* trigonal Mo2SeTe3 [P3m1, trigonal], (0001) in-plane biaxial strain of -0.75%: PBE+D3(BJ) out-of-plane strain normal to (0001) 0.344 %
* rhombohedral Al3Sc4N7 [R-3m, rhombohedral], (0001) in-plane biaxial strain of -3%: r2SCAN meta-GGA out-of-plane strain normal to (0001) 1.068 %
* BAs [P63/mmc], -0.5% biaxial strain in the (0001) plane: r²SCAN+rVV10 out-of-plane strain normal to (0001) -0.030 %
* rhombohedral B2NP [R3m, rhombohedral], (0001) in-plane biaxial strain of -1.5%: GGA-PBE out-of-plane strain normal to (0001) 0.367 %
* rhombohedral Cr2ZrHf2N5 [R3m, rhombohedral], (0001) in-plane biaxial strain of +1.5%: GGA-PBEsol out-of-plane strain normal to (0001) -1.232 %
* trigonal Nb2S3Se [P3m1, trigonal], (0001) in-plane biaxial strain of +2%: PBE+D3(BJ) out-of-plane strain normal to (0001) -1.038 %
* trigonal Zn2HgCdS4 [P3m1, trigonal], (0001) in-plane biaxial strain of -1.2%: GGA-PBEsol out-of-plane strain normal to (0001) 0.895 %
* rhombohedral barium titanate [R3m, rhombohedral], (0001) in-plane biaxial strain of -1.2%: GGA-PBE out-of-plane strain normal to (0001) 0.371 %